According to HSE06, Li2Y14IrO14I7Br12 (space group P-1) has a theoretical direct band gap of 2.21 eV.